formula & space group & case & functional & remark & result \\
\hline
hydroxylated wurtzite ZnO(0001) (5.6 bridging OH/nm²) & - & reaction SiMe3(NMe2) → SiMe3* + NMe2* (SiMe3(NMe2) = (dimethylamino)trimethylsilane), cell footprint 1.08 nm², gas pressure set to 10 Pa & transition-state theory on optB88-vdW//r²SCAN+rVV10 & r2SCAN+rVV10 missed its lab check on sticking probabilities; other bonds change too; the polar slab has an unscreened field; the saddle may be that of another motion & decadic logarithm of the reverse reaction rate constant, k in s⁻¹, at 250 °C -1.9 \\
In vacancy plus 3 extra H atoms near the interface between (001)-oriented bixbyite In₂O₃ and an amorphous Al₂O₃ overlayer & - & site in bixbyite In₂O₃, depth 3.7 Å, origin at interface 1 & DFT-r2SCAN & one site in one model; shallow levels aren't counted & charge state stable throughout the bixbyite In₂O₃ bandgap 0.00 e \\
Si(100) (2×1) reconstructed surface with every dimer atom capped by one H & - & reaction Si-H* + Ru(EtCp)(dmpd) → Si-Ru(EtCp)* + Hdmpd (Ru(EtCp)(dmpd) = (2,4-dimethylpentadienyl)(ethylcyclopentadienyl)ruthenium), A = 1.18 nm² per cell & r²SCAN+rVV10 & this method missed its lab check on barriers; crowded by its periodic images & ΔE‡ (from the adsorbed state) 1.64 eV; E_TS relative to the separated reactants 1.02 eV \\
amorphous indium gallium zinc oxide with an atomic ratio of In:Ga:Zn = 1:2:1 & - & Ga atom (bonded to 4 O; 3.24 Å from the defect) at an O vacancy (charge 0; the missing O was bonded to 1 In, 2 Ga and 1 Zn; nearest metals Ga at 1.6 Å, In at 1.6 Å, Zn at 1.9 Å, Ga at 3.2 Å and Ga at 3.2 Å) & DFT-r2SCAN & not checked against measurements; a learned potential made the glass; includes a lasting rearrangement of the glass; with the core hole its sign may differ & initial-state Ga 1s core-level binding energy shift relative to the Ga average in the defect-free film -0.28 eV; ΔE_B(Ga 1s, initial state) with respect to the same site in the defect-free cell -0.09 eV \\
α-quartz SiO2 & P3221 & C on O's site, charge -1, spin 1/2, about C1 symmetry, nucleus: O with 2 Si at 1.59 to 1.64 Å, 2.81 Å from the atom with the most spin & DFT-HSE06 & - & ¹⁷O Fermi contact term -5.89 MHz; uniaxial hyperfine constant b of the oxygen-17 nucleus (A∥ = a + 2b) -1.17 MHz; ¹⁷O C_Q -5.23 MHz; electric field gradient asymmetry parameter 0.30; spin density integrated over the atom's Voronoi cell 0.007 electrons; s-orbital spin population in the atom's PAW sphere 0.001 electrons \\
Nb2Te3 & C2/m & r2SCAN structure, axes b < c < a & HSE06 + Boltzmann transport with a constant mean free path & the same calculation in r2SCAN missed its lab check; without dispersion, so weakly bound layers or chains may lie too far apart; the mean Hall coefficient's sign depends on the scattering that is assumed; so anisotropic that a polycrystal's value can lie far from the mean & apparent carrier conc. n_Hall at 295 K (from magnitude of avg. R_H) 1.04 ×10²² cm⁻³; Hall mobility per nm of mean free path at 295 K 0.997 cm² V⁻¹ s⁻¹ \\
TiSi2 & Fddd & C54 structure, axes b < a < c, in shear on (001) along [110], other stresses relaxed & DFT-r2SCAN & - & bond length d of the most stretched Si–Si pair at a shear strain of 28% 3.061 angstrom \\
solid HfSn(OtBu)6 & - & molecular crystal, space group P3, 3 formula units per primitive cell & PBE0-D4//rev-vdW-DF2 & the same calculation in rev-vdW-DF2 missed its lab check on differences between like compounds & electronic sublimation energy (no vibrational corrections) 114.9 kJ mol⁻¹; subl. enthalpy (298 K, ΔE_static − 2RT approximation) 109.9 kJ mol⁻¹; DFT-D4 dispersion term in the electronic sublimation energy 138.5 kJ mol⁻¹ \\
InSb & F-43m & N on Sb's site at the intrinsic stacking fault on (111), charge 0 & r²SCAN (VASP) & not checked against measurements; the reference site may not be converged; no larger than its uncertainty & change in the fault energy per 1% of sites (of the Sb sites, estimated for a dilute random solution) -0.2 mJ/m² \\
B-doped Si₃Ge (P-4m2, 2.08% of Si sites substituted, 7.5×10²⁰ cm⁻³) & - & ordered alloy, periodic array of neutral dopants, site beside 4 Si, at the undoped r2SCAN lattice, site symmetry -42m & DFT-r2SCAN & not checked against measurements; another form is close in energy, and other methods may prefer it & linear lattice strain per unit dopant concentration -6.11 Å^3; theoretical lattice-strain component of ΔE_g upon doping -0.035 eV \\
RuO4 adsorbed on bare NiSi(010), in the setting Pnma, whose b is the shortest axis & - & coverage 0.89 per nm², intact & rev-vdW-DF2 & not checked against measurements; may include a relaxation of the slab itself; partly dissociated, with a bond stretched by over 18%; the thin slab distorts; the surface is metastable, as it has a lower form; at best metastable, as a reacted form is lower in r2SCAN+rVV10 & adsorption energy, defined as E(adsorbate/surface) − E(surface) − E(free adsorbate) -6.82 eV \\
an extra Rb atom in hydrogenated amorphous silicon nitride (SiN:H) with 20% H & - & Fermi level at mid-gap & r²SCAN+rVV10 on r²SCAN geometries & not checked against measurements; the glass is a bond-switching model; the guest binds to a flaw of the glass in some cells & most stable charge state 1 e \\
breakdown of Ir(CO)₂ already adsorbed on iridium (111) into Ir(CO)* and CO* & - & - & rev-vdW-DF2 & this method puts whole depositions too far uphill & surface reaction energy ΔE, each adsorbate in its own cell -0.04 eV \\
the gas-phase dissociative ionization e⁻ + SiH(NCO) → Si(NCO)⁺ + H + 2 e⁻ & - & - & PBE0-D3(BJ)//ωB97X-D3(BJ) & not checked against measurements & thermochemical threshold at 0 K 9.99 eV \\
the reaction CH2NH2* → CH2NH* + H* on N-terminated ε-TaN(10-11) & - & - & r²SCAN+rVV10//rev-vdW-DF2 & the same calculation in rev-vdW-DF2 missed its lab check & forward barrier E_a,fwd, referenced to the adsorbed reactant 0.92 eV \\
monoclinic HfO₂ (P21/c) alloyed with La and Nb at 6.25% and 6.25% of the metal sites, respectively & - & zero external stress, random alloy modelled by one Hf₂₈La₂Nb₂O₆₄ SQS & DFT-PBEsol & not checked against measurements & energy above the polar orthorhombic phase (Pca2_1) -39.6 meV per formula unit \\
BaMg2 & P63/mmc & r2SCAN structure & DFT-HSE06 & - & ⟨v_F⟩ 4.74 ×10⁵ m/s \\
gallium–hafnium neutral-atom pair in isolation & - & pair energy minus the sum of the isolated-atom energies, lowest state found & scalar-relativistic MP2 & not checked against measurements; lacks spin-orbit coupling, which matters here & energy relative to the separated atoms at R = 1.6 Å 11.55 eV; energy relative to the separated atoms at R = 1.8 Å 4.543 eV; energy relative to the separated atoms at R = 2 Å 1.242 eV; energy relative to the separated atoms at R = 2.2 Å -0.612 eV; energy relative to the separated atoms at R = 2.4 Å -1.337 eV \\
Si–O bond cleavage in Si(OSiH₃)₃-OH (a cluster model of SiO₂) by aqueous F⁻ in the presence of NH₄⁺ & - & with 3 extra water molecules treated explicitly, 1 mol L⁻¹ preassembled etchant, via an associative pathway & B3LYP-D4/C-PCM & this method missed its lab check & Gibbs free energy increase at 25 °C between the two points that define the ωB97M-V barrier 79.2 kJ mol⁻¹ \\
4H-SiC & P63mc & Mo on Si's site, 4H polytype, quasi-cubic (k) Si site, neutral, 2 unpaired electrons, averaged over directions & PBEsol (partly with r²SCAN force constants) + T-matrix and Boltzmann transport & the same calculation in r2SCAN missed its lab check; leaves out scattering by the defect's spin or reorientation; from a small supercell, whose images affect the defect strongly & defect concentration n_d that lowers κ_L by 10% at 300 K 1.3e+18 cm⁻³; defect concentration n_d that lowers κ_L by 50% at 300 K 4.1e+19 cm⁻³ \\
germanium–cadmium neutral-atom pair in isolation & - & lowest state found, impact parameter b = 0, vs. E_cm & scalar-relativistic ωB97M-V & not checked against measurements & turning-point distance for a collision energy of 1 eV 2.061 angstrom; turning-point distance for a collision energy of 3 eV 1.892 angstrom; turning-point distance for a collision energy of 10 eV 1.642 angstrom; turning-point distance for a collision energy of 30 eV 1.389 angstrom; turning-point distance for a collision energy of 100 eV 1.120 angstrom; turning-point distance for a collision energy of 300 eV 0.886 angstrom \\
bare (0001)-oriented ruthenium surface & - & C atom (in C14H16Ru; bonded to 3 H and C; one of 2 alike) of reacted Ru(EtCp)2 (split into C14H16Ru (on Ru) and 2 × H (on Ru)), adsorbate coverage of 0.99 per nm² & PBEsol ΔSCF on r²SCAN+rVV10 geometries & not checked against measurements; other products may be lower; the hole is probably overscreened in this small cell; a charge-transfer final state, so the main line may lie higher & core-level C 1s binding-energy shift (relative to C bonded to 3 H and C in gaseous Ru(EtCp)2, after adding the adsorbate-free surface's work function) 0.28 eV \\
the gas-phase dissociative electron attachment e⁻ + tBu-dad → (CH3)3CNCHCNC(CH3)3 + H⁻ & - & parent molecule: 1,4-di-tert-butyl-1,4-diazabutadiene & B2GP-PLYP-D3(BJ)//ωB97X-D3(BJ) & not checked against measurements & thermochemical threshold at 0 K 3.47 eV \\
hydroxylated (1̄11) surface of monoclinic HfO₂ with 2.3 terminal and 2.3 bridging OH groups per nm² & - & Ga atom (bonded to 3 C, and to O of the surface) of intact adsorbed GaMe3, adsorbate coverage of 0.76 per nm² & r²SCAN on r²SCAN+rVV10 geometries & - & net Bader charge of the gallium atom in the ground state 1.36 e; final-state Bader charge of Ga, including the core-hole charge 1.64 e; adsorbate Bader electron gain in the core-hole state (overstates charge transfer) 0.17 \\
amorphous InGaZnO4 (cooled at 3 K/ps) & - & O atom (bonded to 1 In and 2 Zn; 3.64 Å from the defect) at an O vacancy holding one H (charge +1; as H on metal; the missing O was bonded to 1 In and 2 Ga; nearest metals Ga at 1.5 Å, Ga at 2.0 Å, In at 2.5 Å, In at 3.2 Å and Ga at 3.6 Å) & DFT-r2SCAN & not checked against measurements; a learned potential made the glass; includes a lasting rearrangement of the glass; without the cell's charged background, about 0.2 eV higher per unit of positive charge; with the core hole its sign may differ & initial-state O 1s core-level binding energy shift relative to the O average in the defect-free film -0.39 eV; ΔE_B(O 1s, initial state) with respect to the same site in the defect-free cell -0.13 eV \\
gaseous Zn(allyl)⁺ & - & cation of: (allyl)zinc & ωB97M-V//ωB97X-D3(BJ) & - & spin multiplicity of the ground state 1 \\
beta-Si₃N₄ & P6₃/m & germanium–oxygen defect pair (Ge_Si–O_N), charge -1, on the N site with 3 Si at 1.73 Å, atom: Ge with 3 N at 1.95 to 2.01 Å, part of the defect & r²SCAN ΔSCF & such values missed their lab check & Ge 2p core-level shift with respect to Ge_Si in the 0 charge state -2.29 eV; initial-state component of the Ge 2p XPS chemical shift, referenced to germanium substituting for silicon in the 0 charge state -2.20 eV; Ge 2p XPS shift due to final-state effects (referenced to germanium substituting for silicon in the 0 charge state) -0.09 eV \\
rock salt-type AlN:La (4.17% of cations) & - & zero external stress, random alloy modelled by one Al₄₆La₂N₄₈ SQS & HSE06 on r²SCAN+rVV10 geometries & the same calculation in r2SCAN+rVV10 missed its lab check & relative energy with respect to the wurtzite phase 417.7 meV per formula unit \\
electron-impact fragmentation of SeO₂Br gas into the cation SeO₂⁺ and the atomic anion Br⁻ & - & - & ωB97M-V//ωB97X-D3(BJ) & not checked against measurements & thermochemical threshold at 0 K 8.41 eV \\
Al3Sc & Pm-3m & H trapped at a vacancy of Al, H next to 1 Al and 2 Sc & RPBE on rescaled r²SCAN geometries & not checked against measurements & binding energy E_b between the vacancy and the H interstitial (zero-point vibrations omitted, positive if binding is favourable) 0.59 eV; zero-point-corrected vacancy binding energy E_bind of interstitial H (ZPE from r2SCAN, positive when binding is favorable) 0.61 eV \\
[Cu(CHN₄)(H₂O)₄]+ in water & - & square pyramidal, doublet, ligand bound by 1 ring N; ligand, in any protonation state: tetrazolate & ωB97M-V/SMD//B3LYP-D4 with no outer waters & - & Cu partial atomic charge (IAO) 1.44 e; intrinsic atomic orbital charge on the tetrazolate ligand -0.74 e; average H2O ligand charge (IAO) 0.08 e; most positive H atomic charge (IAO) 0.446 e; Cu spin population 0.75 \\
m-ZrO₂ & - & carbon–hydrogen defect pair (C_O–Hᵢ), C1-symmetric defect at the 3-fold O site, q = +1 & HSE06 at r²SCAN's lattice & - & H-C bond distance at the defect site 1.091 angstrom \\